compound	symmetry	case	theory	result
B2 Be2 F4 H3 N3	P3	-	TASK	computed energy gap 5.29 eV
Cu2 O4 Se1	P213	-	r2SCAN+U	elastic shear modulus 28 GPa; E 75 GPa
B4 C3 Sc1 Zr4	P-3m1	-	DFT (r2SCAN)	minimum over directions of the r2SCAN phonon-limited resistivity ρ at 300 K 19.31 μΩ·cm
Ag1 Au1 Na4	I422	spin-orbit: if heavy	the Boltzmann equation for a metal (on r2SCAN's electron-phonon coupling, with PBEsol's spin-orbit correction)	phonon-limited electrical resistivity at 300 K (r2SCAN, including any spin-orbit correction) 6.04 μΩ·cm; electrical resistivity due to phonon scattering at 300 K in the direction of highest conductivity (r²SCAN plus any spin-orbit coupling correction) 3.08 μΩ·cm; resistivity anisotropy ρ_max/ρ_min (r2SCAN, with any spin-orbit correction) 3.78; electronic mean free path ℓ at T = 300 K from r²SCAN, with any spin–orbit coupling correction included 26.9 nm; Drude transport lifetime τ_tr at T = 300 K 27.7 fs; r2SCAN resistivity of a square wire of width 8 nm at 300 K, including any spin-orbit correction 10.6 μΩ·cm
rock-salt ScSe	-	-	DFT (PBEsol)	smallest principal value of the phonon-limited resistivity tensor at 300 K 40.73 μΩ·cm; resistivity anisotropy ρ_max/ρ_min 1.00; phonon contribution to the electrical resistivity at 77 K (Ziman formula) 7.93 μΩ·cm; phonon-limited temperature coefficient of resistivity α (300 K) 0.349 % per K; Drude transport lifetime τ_tr at T = 300 K 3.2 fs; unscreened plasma energy ħω_p calculated with the PBEsol functional 6.11 eV
Nb2 Ni1	P42/mnm	-	r2SCAN, at 300 K with vibrations	equilibrium volume at 300 K (r2SCAN + phonons) 15.57 Å³/atom
Ca1 Hf2 O6 Pt1	Cmmm	-	r2SCAN+rVV10	calculated density 8.94 g/cc; cohesive energy per atom 6.94 eV per atom
KNa3Li4(O2)4	P-3m1	-	DFT (r2SCAN)	heat of formation -1.37 eV per atom
stannite Cu2CdSiTe4	I-42m	temperature: 300, mass of: Cd, mass: 52.0	Boltzmann equation in r2SCAN, with Cd's mass set to 52	share of κ_lat due to interband phonon tunnelling at 300 K (r2SCAN, Boltzmann equation, mass substitution on one element) 1.49 %; four-phonon contribution to the total scattering rate of heat-carrying phonons at 300 K with one element's mass modified (BTE, r2SCAN) 17.0 %; phonon mean free path at 50% cumulative lattice thermal conductivity at 300 K (BTE, r2SCAN, one element's mass changed) 108.4 nm; a-axis lattice thermal conductivity κ_lat at 300 K with mass substitution on one element (r2SCAN, phonon BTE) 6.21 W m⁻¹ K⁻¹; b-direction κ_ph at 300 K from the Peierls–Boltzmann equation at the r²SCAN level, with one element assigned a different atomic mass 6.21 W m⁻¹ K⁻¹; κ_L along c at 300 K (r2SCAN BTE, mass of one atomic species changed) 4.89 W m⁻¹ K⁻¹
B2 CsF	-	-	HSE06 with spin-orbit coupling	HSE06+SOC band gap indirectness (E_dir − E_g) 0.00 eV; valley splitting Δ_v of the valence band edge at the HSE06 level 0.000 meV; Rashba character of the spin texture around the conduction band minimum in HSE06 0.00 %; HSE06 Rashba fraction of the VBM spin texture 0.00 %
F2 Mo1 O1	Cmcm	-	r2SCAN+U+rVV10	net magnetic moment μ 0.00 μB per atom
Ag1 Al2 As5 Si2	C2	-	DFT (r2SCAN)	elastic shear modulus 41 GPa; E 104 GPa